Calculated properties

We ran DFT-r2SCAN on TiRh4CdIn2 (space group I4/mmm) and found that its spin polarization P of the electric current (P < 0 for minority spin) is 0.00 %, its smallest principal plasma frequency is 2.88 eV, its largest principal value of the plasma frequency tensor is 3.54 eV, its product of bulk resistivity and electron mean free path is 19.1 10⁻¹⁶ Ω m², its ρλ along the best axis is 17.9 10⁻¹⁶ Ω m² and its resistivity × electron MFP, worst axis is 22.3 10⁻¹⁶ Ω m².
When a (101) slab of YRhGa (space group Pnma, No. 62) is calculated with DFT-r2SCAN, the γ<sub>surf</sub> is 1.32 J/m².
We ran DFT-HSE06 on SrAlSi<sub>5</sub>O<sub>2</sub>N<sub>7</sub> (space group P1, No. 1) and found that its calculated min. direct gap is 5.21 eV and its calculated E<sub>g</sub> (with SOC) is 4.75 eV.
When a (310) slab of antiperovskite Mn<sub>3</sub>SnN is calculated with DFT-r2SCAN, the vacuum work function is 3.95 eV.
We ran revTPSS on FeIr<sub>5</sub> (space group Cmmm, No. 65) and found that its atomic volume is 13.6 Å^3/atom.
We ran DFT-HSE06 on Cu2In2SeS3 (space group C2) and found that its net spin moment is 0.00 μ_B/atom.
When orthorhombic CaTiO3 (space group Pnma) is calculated with r2SCAN, with faces that a learned potential relaxed and DFT didn't, the energy of formation of a 5 nm nanocrystal based on surface slabs optimised with an ML potential instead of DFT is -3.331 eV atom⁻¹.
When a (110) slab of Mg<sub>3</sub>Ni<sub>2</sub>Ga (space group Fd-3m, No. 227) is calculated with DFT-r2SCAN (remark: on the Mg2Ni side of (110), next to Ni), the E<sub>a</sub>(H<sub>2</sub>* dissociation, r2SCAN) is 0.17 eV.
We ran HSEsol on SrHgS<sub>2</sub> (space group C2/m, No. 12) and found that its atomic volume is 29.9 Å^3/atom.
We ran r2SCAN+rVV10 on magnesium orthotellurate (Mg<sub>3</sub>TeO<sub>6</sub>) (space group R-3, No. 148) and found that its mass per unit volume is 4.53 g/cm³ and its atomisation energy per atom is 4.90 eV atom⁻¹. Experiment gives it a density of 4.45 g/cm³ (single crystal, X-ray density, X-ray diffraction).
We ran DFT-r2SCAN on a (20-1) slab of Zr<sub>2</sub>BeAs (space group P2<sub>1</sub>/m, No. 11) and found that its vacuum work function is 3.41 eV.
We ran a fit to the RPA's screening (on r2SCAN's bands) on Mg3CdSe4 (space group P-43m) and found that its range-separation parameter is 1.15 Å⁻¹.
When Ti2GaSi3 (space group Amm2) is calculated with DFT-r2SCAN, the atomic volume is 14.6 Å^3/atom.
When the (0001) surface of Ta2Mo3Si (space group P63/mmc) is calculated with r2SCAN+rVV10, the vacuum work function is 4.13 eV.
We ran DFT-r2SCAN on the (20-1) surface of Y2Co3Si5 (space group C2/c) and found that its γ<sub>surf</sub> is 1.60 J/m².
When the CePd2Ge2 (1 0 5) surface (space group I4/mmm, tetragonal) is calculated with DFT-r2SCAN, the γ<sub>surf</sub> is 1.16 J/m².
When the (100) surface of Na2UGeO6 (space group P21/m) is calculated with r2SCAN+rVV10, the ionization potential (semilocal DFT) is 5.93 eV and the χ (semilocal DFT) is 3.56 eV.
When Rh<sub>5</sub>Ga<sub>2</sub>As (space group Pbam, No. 55) is calculated with DFT-r2SCAN, the G is 75 GPa and the E is 200 GPa.
When the RbTbTe2 (0001) surface (space group R-3m, rhombohedral) is calculated with r2SCAN+rVV10 (remark: may be polar), the γ<sub>surf</sub> is 0.95 J/m².
We ran DFT-r2SCAN on NbPt8 (space group I4/mmm) and found that its E<sub>f</sub> is -0.41 eV atom⁻¹.
We ran G0W0@r2SCAN (with r2SCAN's spin-orbit coupling added) on HgRh2S4 (space group Fd-3m) and found that its calculated lowest direct energy gap at the G0W0 level including spin–orbit interaction is 1.35 eV and its calculated G0W0+SOC direct–fundamental gap difference is 0.04 eV.
When CdInAlTe<sub>4</sub> (space group I-4, No. 82) is calculated with r2SCAN+rVV10, the net spin moment is 0.00 μ_B/atom.
We ran DFT-r2SCAN on MgPd<sub>5</sub>S (space group P4/mmm, No. 123) and found that its bulk modulus K is 149 GPa.
When Ba3Sn2 (space group P43212) is calculated with DFT-HSE06, the E<sub>f</sub> is -0.74 eV atom⁻¹.